{"compound": "monoclinic TaMnSr2O6", "space_group": "C2/m, no. 12", "method": "r2SCAN+U", "volume [Å3/atom]": 13}
{"compound": "cubic PtEuSi", "space_group": "P213, no. 198", "method": "DFT (PBE)", "volume [Å3/atom]": 22}
{"compound": "rhombohedral Y2Te3", "space_group": "R-3m, no. 166", "system": "no spin", "method": "r2SCAN+rVV10", "volume [Å3/atom]": 35}
{"compound": "tetragonal GaIr2CeSi", "space_group": "P4/nmm, no. 129", "method": "DFT (PBE)", "volume [Å3/atom]": 18}